HSE06 predicts that Cl6H8MoN2 (C2/m) has a sizes of the largest moments within atomic spheres (Mo) of 1.38 μB.
r2SCAN gives ScTaB3 (Cmcm) a reflectance (450 nm) of 46 %, a reflectance (550 nm) of 44 %, a reflectance (633 nm) of 44 % and a reflectance (650 nm) of 43 %.
r2SCAN+U+rVV10 gives MnHBr4 (P-1) a mean Bader basin volume (Mn) of 10.9 Å³, a mean Bader basin volume (H) of 4.2 Å³ and a mean Bader basin volume (Br) of 34.1 Å³.
r2SCAN+rVV10 predicts that Mg(ClO3)2·6H2O (P21/c) has a mean Bader charge (Mg) of 1.78 e, a mean Bader charge (H) of 0.64 e, a mean Bader charge (Cl) of 2.17 e and a mean Bader charge (O) of -1.15 e.
r2SCAN+rVV10 gives Li2CaThTe4 (lithium calcium thorium telluride) (P2/m) a mean Bader charge (Li) of 0.91 e, a mean Bader charge (Ca) of 1.46 e, a mean Bader charge (Th) of 2.06 e and a mean Bader charge (Te) of -1.33 e.
r2SCAN predicts that La5In2Sn (I4/mcm) has a shear modulus of 20.8 GPa, a Young's modulus of 53.6 GPa, a Poisson ratio of 0.29, a density of 6.53 g/cm³, a hydrostatic bulk modulus of 39.7 GPa and a universal anisotropy index of 1.6.
GW (G₀W₀@r2SCAN) predicts that C2H9NO6P2 (P-1) has a calculated band gap of 9.2 eV.
r2SCAN predicts that Al2Co2MnRh2Ti (P-4m2) has a formation energy of -0.7 eV per atom.
r2SCAN predicts that BaPr2MnS5 (I4/mcm) has a band centre from the valence band top (filled shells, S 3p) of -2.40 eV.
r2SCAN+U gives BaIn2UBr8 (barium indium uranium bromide) (P2/m) an electron mass (at 6° from a) of 9.0 m_e and an electron mass (at 6° from the normal to the ab plane) of 34 m_e.
r2SCAN predicts that MgCr2Ir3 (P4/mmm) has a permittivity at 633 nm (ε1) of -9.9 and a permittivity at 633 nm (ε2) of 26.
r2SCAN+rVV10 predicts that C10H14B2Cl4N2O4Pt (P-1) has a mean electron effective mass of 4.00 electron masses.
r2SCAN+rVV10 gives Rb2K3InBr6 (rubidium potassium indium bromide) (C2/m) an electron mass (along b) of 0.41 m_e, an electron mass (along c) of 0.84 m_e and an electron mass (normal to the bc plane) of 12 m_e.
r2SCAN predicts that LaScMg6 intermetallic (P4/mmm) has an interband ε2 (0.5 eV) of 77, an interband ε2 (0.75 eV) of 51, an interband ε2 (1 eV) of 28, an interband ε2 (1.25 eV) of 21, an interband ε2 (1.5 eV) of 20 and an interband ε2 (2 eV) of 15.
r2SCAN+rVV10 predicts that RbEuBr3 (I4/mcm) has a quadrupole coupling size (Eu) of 35.5 MHz and a highest NQR line (Eu) of 10.6 MHz.
r2SCAN shifted to the HSE06 gap gives Bi6O16P2Ti (C2) an onset of direct absorption at 1 per μm of 4.44 eV, a calculated onset above band gap of 0.39 eV, an onset of direct absorption at 10 per μm of 4.75 eV, a direct absorption at 589 nm of 0.00 per μm and an efficiency of an ideal solar cell 0.5 μm thick by direct absorption of 0.0 %.
r2SCAN shifted to the HSE06 gap gives Tl3Sc2SbS6 (C2/m) a refractive index at long wavelengths of 3.15, an electronic permittivity of 9.90, a refractive index at 589 nm of 3.73, a birefringence at long wavelengths of 0.032, a birefringence at 589 nm of 0.336 and an onset of direct absorption at 1 per μm of 1.60 eV.
r2SCAN+U gives CaPuO2Br (P21/m) a quadrupole coupling size (Br) of 25.5 MHz and a highest NQR line (Br) of 13.1 MHz.
r2SCAN+U predicts that MgV4O8 (magnesium vanadium oxide) (Pm) has a hole mass (along a) of 2.3 m_e, a hole mass (along b) of 3.1 m_e and a hole mass (normal to the ab plane) of 29 m_e.
r2SCAN predicts that Ba2PdPt4In3 intermetallic (P-4m2) has an electrons per atom (filled shells, Ba 5p) of 5.9, a band centre from the Fermi level (filled shells, Ba 5p) of -13.41 eV, an electrons per atom (filled shells, Pd 4d) of 9.4, a band centre from the Fermi level (filled shells, Pd 4d) of -2.21 eV, an electrons per atom (filled shells, Pt 5d) of 9.2 and a band centre from the Fermi level (filled shells, Pt 5d) of -2.90 eV.
r2SCAN gives Y2Au3In intermetallic (Fmmm) a plasma frequency of 4.38 eV, a rms Fermi velocity of 5.73 ×10⁵ m/s, a resistivity times mean free path of 16.2 ×10⁻¹⁶ Ω m², a lowest plasma frequency of 3.95 eV, a highest plasma frequency of 4.97 eV and a resistivity times mean free path along best axis of 12.1 ×10⁻¹⁶ Ω m².
r2SCAN gives Pd2GaAl4 intermetallic (R-3m) a wavelength (dip in reflectance) of 490 nm and a reflectance (dip in reflectance) of 51 %.
r2SCAN predicts that SrNiZnGa (R3m) has a volume of 21 Å³ per atom.
r2SCAN+U predicts that CuFeLaO6 (P1) has an electron density of states mass of 19 m_e, an effective density of conduction states at 300 K of 2.1e+21 per cm³, a distance to the next conduction band of its spin of 0.17 eV, a hole mass of 6.7 m_e, a hole density of states mass of 13 m_e and an effective density of valence states at 300 K of 1.2e+21 per cm³.